Computed values

At the hybrid DFT (HSE06) level, perovskite RbCaH3 (+2.4% biaxial strain in the (001) plane, other dimensions held) shows an average nearest-neighbor distance ⟨dNN⟩ of 2.482 Å, a shortest Rb nearest-neighbour distance of 3.242 Å and a first-shell Rb bond distance (max.) of 3.280 Å.
According to TASK, Pb3Cd2S5 in I4/mmm, tetragonal (+0.75% biaxial strain in the (100) plane) has a calculated energy gap of 1.4 eV.
According to GW (G0W0@r²SCAN), ZnS in P3m1, trigonal (+2% biaxial strain in the (10-10) plane) has a calculated direct gap Eg,dir of 3.364 eV. As measured, unstrained ZnS (cubic, F-43m) has a band gap of 3.8 eV (single crystal).
According to hybrid DFT (HSE06), Cd4SnTe5 in I4/mmm, tetragonal has a calculated energy gap of 0.0 eV.